Calculated properties

r2SCAN+rVV10 run on atomic H adsorbed on α-quartz SiO2(0001) with 9.7 geminal silanols per nm², 0.70/nm² coverage finished: minimum nonbonded H(ads)···Si(surf) distance = 3.25 Å